First-principles data

| Compound | System | Method | Remark | R/L at 12 nm trench width [Ω/μm] |
|---|---|---|---|---|
| a polycrystalline C11b WSi2 interconnect line with a 1 nm nonconducting liner | trench twice as deep as wide, 295 K, diffuse walls, grain length a third of the conductor's width | PBEsol + a Boltzmann-Landauer line model | not checked against measurements; some of the line model's inputs missed their lab checks; the grain boundaries' resistance may depend on the cell; the grain boundaries' resistance may not be converged; another form of a grain boundary would change it | 24100 |
| polycrystalline θ-CuAl2 interconnect line with a 1 nm nonconducting liner | trench twice as deep as wide, 295 K, diffuse walls, grain length a third of the conductor's width | r2SCAN + a Boltzmann-Landauer line model | not checked against measurements; some of the line model's inputs missed their lab checks; the grain boundaries' resistance may not be converged | 1660 |